Calculated properties

Calculations on CuRh₅ in P4/mmm (at 12 GPa) with DFT-PBEsol yield an atomic volume of 13 A^3/atom.
With SevenNet-l3i5 (machine-learned potential), we obtain for ordered In₀.₅Al₀.₅Sb in P4̄m2 (at 3 GPa) an atomic volume of 31 A^3/atom.
With DFT (r2SCAN), we obtain for Rh₃IrP₄S₄ in R3 an atomic volume of 15 A^3/atom.
Calculations on ZnK₂Cs₂P₂ in R3̄m with SOGGA yield an atomic volume of 37 A^3/atom.
With AM05, we obtain for GaAgMg₂Te₄ in I4̄2m (+1.5% uniaxial strain along [001]) an atomic volume of 32 A^3/atom.
With DFT-PBEsol, we obtain for Al6P5As in P3m1 an atomic volume of 21 A^3/atom.
Calculations on TaV₂WC₄ in R3m with PET-OMat-S (machine-learned potential) yield an atomic volume of 10 A^3/atom.
Calculations on Al₃Ga₂PAs₄ in R3m with hybrid DFT (HSE06) yield an atomic volume of 22 A^3/atom.